monoclinic NaTlBr2Cl2 (Cm) by HSE06+D3 => ⟨d⟩ from the Na site to its 6 NNs 2.891 Å